Calculated properties

Ti2PBr [P-6m2] by DFT (PBE) => lowest optical phonon at the zone centre (negative if imaginary) 145.6 cm⁻¹
ordered InAs0.8Sb0.2 [I-4m2] by MACE-MPA-0 (machine-learned potential) => lowest optical phonon at the zone centre (negative if imaginary) 39.55 cm⁻¹
MnNiAlSi [F-43m] by MACE-MPA-0 (machine-learned potential) => lowest optical phonon at the zone centre (negative if imaginary) 194.7 cm⁻¹
YScN2 [C2/m] by DFT (PBE) => lowest optical phonon at the zone centre (negative if imaginary) 85.09 cm⁻¹
NiAgAl2 [R-3m] by EAM (force field) (remark: doubtful: it relaxed to a cell whose proportions differ from the given one's by over 8%) => lowest optical phonon at the zone centre (negative if imaginary) 57.82 cm⁻¹
Sb2STe2 [R3m] by PET-OMAD-S+D3(BJ) (machine-learned potential) => lowest optical phonon at the zone centre (negative if imaginary) 57.00 cm⁻¹
Fe2PtNi3 [P4/mmm] by MACE-MPA-0 (machine-learned potential) => lowest optical phonon at the zone centre (negative if imaginary) 78.22 cm⁻¹
TaPbPCl [P3m1] by PBE+D3(BJ) => lowest optical phonon at the zone centre (negative if imaginary) 28.41 cm⁻¹
ScCu3In2O6 [C2/m] by DFT (PBEsol) => lowest optical phonon at the zone centre (negative if imaginary) 58.53 cm⁻¹
RbLaCl4 [R-3m] by PBE+D3(BJ) => lowest optical phonon at the zone centre (negative if imaginary) 47.25 cm⁻¹
Mn2ZnAl [P4/mmm] by DFT (PBE) => lowest optical phonon at the zone centre (negative if imaginary) 164.3 cm⁻¹
Hf2ZrCN2 [Imm2] by SevenNet-0 (machine-learned potential) => lowest optical phonon at the zone centre (negative if imaginary) 99.08 cm⁻¹
Y2AlSnSi2 [C2/m] by PET-OMat-S (machine-learned potential) => lowest optical phonon at the zone centre (negative if imaginary) 99.98 cm⁻¹
Hf4ZnSn [C2/m] by PET-OMat-S (machine-learned potential) => lowest optical phonon at the zone centre (negative if imaginary) 69.71 cm⁻¹
Ag2In5 [C2/m] by PET-MAD-S 1.6 (machine-learned potential) => lowest optical phonon at the zone centre (negative if imaginary) 36.58 cm⁻¹
BiSbSTe2 [R3m] by MACE-MPA-0+D3(BJ) (machine-learned potential) => lowest optical phonon at the zone centre (negative if imaginary) 50.67 cm⁻¹